[r2SCAN+rVV10//rev-vdW-DF2] the reaction CH3NCH* → CH3N* + CH* on Mo(110) (remark: not checked against measurements): reaction energy E_rxn, non-interacting separate adsorbates = -1.09 eV
[HSE06 on r2SCAN geometries] Ga-Zn-O in the amorphous phase (Ga:Zn at. ratio 1:5), O atom (bonded to 3 Zn at 1.84 to 1.93 Å), defect-free quenched configuration #2 (remark: such values missed their lab check; a learned potential made the glass): ¹⁷O quadrupole coupling constant (C_Q) = 4.63 MHz
[scalar-relativistic PBE0] free pair of neutral hydrogen and antimony atoms, lowest potential curve found, separated-atom asymptote set to zero (remark: not checked against measurements): E_int at R = 0.25 Å = 675.0 eV, E_int at R = 0.3 Å = 456.4 eV, E_int at R = 0.35 Å = 315.9 eV, E_int at R = 0.4 Å = 223.8 eV, E_int at R = 0.45 Å = 162.5 eV, E_int at R = 0.5 Å = 120.8 eV
[scalar-relativistic PBE0] free pair of neutral lithium and nickel atoms, lowest potential curve found, separated-atom asymptote set to zero (remark: not checked against measurements): E_int at R = 1.3 Å = 3.147 eV, E_int at R = 1.4 Å = 1.713 eV, E_int at R = 1.5 Å = 0.634 eV, E_int at R = 1.6 Å = -0.144 eV, E_int at R = 1.8 Å = -1.101 eV